DFT results

With r²SCANh, we obtain for substitutional Bi on the Se site in PbB2Se4 [I422, tetragonal] (1 in 16) a theoretical largest gap near EF of 0.959 eV, a theoretical energy of the lowest unoccupied state relative to the highest occupied state of 0.774 eV, a net μ_spin per cell of 1 μB and a largest local spin magnetic moment μ_spin of 0.176 μB.

With mBEEF, we obtain for Bi substituting for Sc in ScHfZr2N [P2/m] (1 in 6) (remark: doubtful: it includes the strain energy of another functional's geometry) a substitution energy of -0.22 eV.

Calculations on a neutral vacant Se site (site 2 of 2) in BeZnSe2 [Pmc2_1, orthorhombic] (32-atom cell, from the pure elements) with PET-MAD-S 1.6+D3(BJ) (machine-learned potential) yield an E_f of 3.90 eV.

Calculations on substitutional Si on the N site in Ba3ZnN2O [P4/mmm, tetragonal] (1 in 8) with DFT (PBEsol) (remark: doubtful: the moment doesn't fit the electron count, so bands are partly filled on this k-mesh) yield a net μ_spin per cell of 0.599 μB and a largest local spin magnetic moment μ_spin of 0.098 μB.

With HISS, we obtain for a (100)-oriented surface of YTi2Al4 [I4/mmm, tetragonal] (10.3 Å film) a theoretical Eg of 0.00 eV.

Calculations on ordered TiTa0.5Nb0.5C [P3m1, trigonal] with PET-OMat-S (machine-learned potential) yield a G_Hill of 64.01 GPa, a Young's modulus E in the Hill approximation of 170.8 GPa, a c11 of 357.5 GPa, a c12 of 94.02 GPa, a c13 of 80.86 GPa and a c33 of 324.1 GPa.

With r²SCAN+SOC, we obtain for the (100) surface of Cs2NbCl4I2 [I4/mmm] (7.7 Å film) a near-Fermi-level density of states (DOS, window half-width ≈ 0.2 eV) of 1.041 states/eV per atom.

With vdW-DF-cx, we obtain for a neutral Zr antisite on the Sn site (site 1 of 2) in Zr2TiSn2Se10 [P3m1, trigonal] (45-atom cell, from the pure elements) (remark: doubtful: it includes the strain energy of another functional's geometry) an E_f of -2.50 eV.